{"compound": "wurtzite AlN", "system": "nitrogen-site sulfur neighboring aluminum-site hafnium (S_N–Hf_Al), charge +1, spin 1/2, about Cs symmetry, nucleus: Al with 3 N at 1.85 to 1.86 Å and 1 S at 2.21 Å, 3.75 Å from the atom with the most spin, mean of 2 alike", "method": "PBEsol on HSE06 geometries", "quadrupole coupling eQVzz/h of ²⁷Al [MHz]": 11.9, "net spin on the atom (in its Voronoi cell) [electrons]": 0.009}
{"compound": "alpha-Al2O3", "system": "oxygen monovacancy neighboring aluminum-site zinc (V_O–Zn_Al), charge +2, spin 1/2, about C1 symmetry, nucleus: Al with 6 O at 1.84 to 2.00 Å, 1.87 Å from the atom with the most spin", "method": "DD-PBE0 on HSE06 geometries", "quadrupole coupling eQVzz/h of ²⁷Al [MHz]": 2.34, "net spin on the atom (in its Voronoi cell) [electrons]": -0.004}